tetragonal CsScBrCl₂ [#123] by PBEsol => bulk modulus B 37 GPa
rock-salt NbC, neutral interstitial carbon, 32 atoms per supercell by PBEsol => density of states N(E) averaged over approximately E_F ± 0.4 eV 0.349 states/eV per atom
HfZr2S6, sheet by PBE => EA 5.2 eV
NaH [Fm-3m] by HSE06 => calculated energy gap 4.9 eV
VFeSb [F-43m], (110) surface, 10.1 Å film by PBE (remark: doubtful) => electron work function 4.2 eV
trigonal VMo₃N₄ [#164] by vdW-DF => density of states N(E) averaged over approximately E_F ± 0.4 eV 0.422 states/eV per atom
monoclinic Y₂ScIn₃AlGaN₈ [#8] by PET-OMAD-S (machine-learned potential) (remark: doubtful: the cell and its end members may not have kept one structure) => E_mix (ref. Y₃In₃AlGaN₈ and Sc₃In₃AlGaN₈, both Cm) 20.55 meV atom⁻¹
HfSiC2 [P3m1], neutral Hf vacancy (site 3 of 3), 36-atom cell by PBE => average outward movement of the atoms coordinating the defect site 0.115 angstrom, maximum host-atom displacement 0.128 angstrom